First-principles data

Ac2CuO4 (space group I4/mmm) / DFT-r2SCAN / density: 9.21 g/cm³ / energy above competing phases: 22 meV/atom / cohesive energy: 5.99 eV/atom
ThPdSiO (space group P4/nmm) / DFT-PBEsol / formation energy: -1.96 eV per atom
Li2HgGeTe4 (space group I-42m) / r²SCAN+rVV10 (remark: with most of the surface rearranged) / mean surface energy of the equilibrium shape: 0.31 J/m² / share of the equilibrium shape on its main form of face: 79 % / flatness of the equilibrium shape: 1.13 / elongation of the equilibrium shape: 1 / sphericity of the equilibrium shape: 0.89 / formation energy of a 5 nm particle: -0.411 eV per atom
Hf2BN (space group P63/mmc), (10-15) surface / DFT-r2SCAN / surface energy: 2.29 J/m²
Ti3Pd2Te (space group I4/mmm) / DFT-r2SCAN / formation energy: -0.56 eV per atom
Be3MoN4 (space group Pmn21), (010) surface / DFT-r2SCAN / ionization potential: 6.23 eV
Ta3Co3GaSiAs (space group C222), (301) surface, no spin / DFT-r2SCAN / surface energy: 2.78 J/m²
Tl2WO6 (space group Pbcn), (010) surface / DFT-r2SCAN / ionization potential: 7.24 eV
Ag2AlO2 (space group P-3m1) / DFT-r2SCAN / net magnetic moment: 0.00 μB per atom
Er8Os5Cu3 (space group P4/mmm) / DFT-r2SCAN / shear modulus: 57 GPa / Young's modulus: 147 GPa
Ni3ZnGa2 (space group P6/mmm), (0001) surface, another cut, no spin / DFT-r2SCAN / work function: 4.32 eV
Tc5Al4Ge6 (space group I4) / DFT-r2SCAN / net magnetic moment: 0.00 μB per atom
orthorhombic CaZrO3 (space group Pnma) / DFT-r2SCAN / density: 4.62 g/cm³ / energy above competing phases: -20 meV/atom / cohesive energy: 6.85 eV/atom [experimental value: density 4.621 g/cm³ (perovskite type, X-ray cell volume)]
WO3 (space group R3c), (01-12) surface / DFT-r2SCAN (remark: may be polar) / surface energy: 2.48 J/m²
Cu6Sn4Si6P12S (space group I-43m) / r²SCAN+rVV10, with faces that a learned potential relaxed and DFT didn't / formation energy of a 5 nm particle, from slabs that a learned potential relaxed and DFT didn't: -0.055 eV per atom
Ga2Al7 (space group P4/mmm), (001) surface / DFT-r2SCAN / surface energy: 0.56 J/m²
Co2ZnSi (space group P4/mmm) / DFT-r2SCAN / elongation of the equilibrium shape: 1 / flatness of the equilibrium shape: 1.09 / mean surface energy of the equilibrium shape: 1.91 J/m² / formation energy of a 5 nm particle: -0.100 eV per atom / sphericity of the equilibrium shape: 0.93
PaO2(OH)·3H2O (space group P-1), (001) surface / r²SCAN+rVV10 / semilocal ionisation energy: 6.42 eV / semilocal electron affinity: 2.94 eV
monoclinic CaC2-III / DFT-HSE06 / calculated least direct gap: 4.14 eV
YNiP2 (space group I-4m2), (112) surface, no spin / DFT-r2SCAN / work function: 3.98 eV
Na6SeS5 (space group P-62m) / DFT-HSE06 / calculated least direct gap: 2.13 eV / calculated band gap with spin-orbit coupling: 2.07 eV
Zr16InC8Te7 (space group P-6m2) / DFT-r2SCAN / net magnetic moment: 0.00 μB per atom
TlO(OH) (space group P21/c) / r²SCAN+rVV10 / volume: 11.1 Å³ per atom
AlB2-type MgB2 (space group P6/mmm), (11-22) surface / DFT-PBEsol / work function: 3.88 eV